First-principles data

r²SCAN with HSE06 band edges gives Sb incorporated on the Zn sublattice (SbZn) in zinc oxide (ZnO) (remark: an unsure finite-size correction; the host's gap may be too narrow) a (3+/2+) charge transition level above the VBM of 1.03 eV and a (3+/2+) charge transition level below the CBM of 1.51 eV.

r²SCAN with HSE06 band edges + a polaron self-interaction correction gives Cd incorporated on the Ga sublattice (CdGa) in monoclinic ordered Ga0.125Al0.875N [Cm] (an ordered alloy) (remark: may be too deep; the host's gap may be too narrow; this method missed its lab check) a (0/1-) charge transition level above the VBM of 1.29 eV and a (0/1-) charge transition level below the CBM of 3.93 eV.